{"formula": "third intermediate in the aqueous cleavage of the Si-O bond of SiF2-O in the ring SiF2O(SiH2O)3 (a cluster model of SiO2) by acid hydrolysis with H3O⁺", "case": "3 further explicit waters, etchant at 1 mol/L, associative path; at this point: adduct", "xc": "ωB97M-V/SMD//B3LYP-D4", "Si–O(leaving group) Wiberg bond index": 0.37, "IAO charge on the central Si atom [e]": 2.00, "IAO atomic charge on the departing O atom [e]": -0.83}
{"formula": "intermediate (INT) along the aqueous-phase pathway for Si–O bond breaking by F⁻ in the Si(OH)3-OSiH3 cluster model of SiO2", "case": "2 further explicit waters, etchant at 1 mol/L, associative path; at this point: adduct", "xc": "ωB97M-V/SMD//B3LYP-D4", "Si–O(leaving group) Wiberg bond index": 0.53, "IAO charge on the central Si atom [e]": 1.90, "IAO atomic charge on the departing O atom [e]": -1.02, "Si-F WBO (newly formed bond)": 0.46}